First-principles data

Formula	Symmetry	Method	Result
ordered MgP<sub>0.5</sub>As<sub>1.5</sub>	Cmc2<sub>1</sub>, no. 36	r²SCAN	formation energy -0.34 eV per atom
SrMg<sub>2</sub>PbTe<sub>4</sub>	P2/m, no. 10	HSE12s	computed band gap 1.20 eV